DFT results

At the revPBE level, a freestanding sheet of Sn3Se5S (in-plane ε_xx = ε_yy = +1%) shows a theoretical band gap of 0.98 eV.
According to TPSS, TiPdGe (P4/nmm) (remark: doubtful: it includes the strain energy of another functional's geometry) has a formation enthalpy of -0.45 eV atom⁻¹.
According to AM05, rock-salt ZrC has a density of states within about 0.2 eV of the Fermi energy of 0.155 states/eV per atom and an avg. Fermi velocity v_F of 5.574 10⁵ m/s.
Experimentally, SnS2 (P-3m1) has a static permittivity of 17.8 (in the basal plane, infrared reflectivity). At the PBE level, SnS2 (I-42d) shows an ε(0) of 8.8.
In the lab, unstrained C (diamond, Fd-3m) shows a highest zone-centre phonon of 1332 cm⁻¹ (single crystal, Raman). According to PBE, C (Fd-3m) (-1.5% biaxial strain in the (111) plane) (remark: without LO-TO splitting) has a highest-frequency Γ mode without LO–TO splitting of 1342 cm-1.
At the r2SCAN level, marcasite-type RuSb2 shows a lowest zone-center optical phonon frequency (negative if imaginary) of 93.47 cm-1.
According to EAM (force field), Co2Ni2Cu (R-3m) has a V/N of 11.2 A^3/atom.
According to bond-order (force field), Cd3Se2Te (P3m1) (P3m1 atomic arrangement with 33% mixed pairs) has a V/N of 29.6 A^3/atom.